We ran r²SCAN+rVV10 on a free-standing (001) slab of monoclinic (P21/c) ZrO2 with 7 cation layers (clean slab) (remark: this method missed its lab check) and found that its percentage change from bulk in the separation of cation layers 1 and 2 (labelled from the surface inwards, mean of upper and lower faces) is 1.7 %, its percentage change from bulk in the separation of cation layers 2 and 3 (labelled from the surface inwards, mean of upper and lower faces) is 1.4 % and its percentage change from bulk in the separation of cation layers 3 and 4 (labelled from the surface inwards, mean of upper and lower faces) is 1.0 %.
When an isolated HfO2(101) slab of 4 cation layers cleaved from the bulk polar orthorhombic Pmn21 phase (indexing cell: 3.4 × 5.1 × 3.8 Å, surfaces: bare, face naming: by as-cut polarization) is calculated with r²SCAN+rVV10 (remark: this method missed its lab check; the film left that phase as it relaxed, and what it became depends on the search), the Δd_1,2/d_bulk (cation layers counted from the positive-polarization face) is 4.6 %, the Δd_2,3/d_bulk (cation layers counted from the positive-polarization face) is 4.7 % and the Δd_3,4/d_bulk (cation layers counted from the positive-polarization face) is 4.6 %.
We ran r²SCAN+rVV10 on a free-standing (111) film of 5 cation layers cut from polar orthorhombic (Pca21) Hf0.5Zr0.5O2 (polar axis c, Hf and Zr in alternate planes, with 1 × (O replaced by N on the positive face and H⁺ added on the negative face) per 45 Å² cell) (remark: not checked against measurements) and found that its Δd_1,2/d_bulk (cation layers counted from the positive-polarization face) is -1.4 %, its Δd_2,3/d_bulk (cation layers counted from the positive-polarization face) is 0.0 %, its Δd_3,4/d_bulk (cation layers counted from the positive-polarization face) is 0.1 % and its Δd_4,5/d_bulk (cation layers counted from the positive-polarization face) is -0.4 %.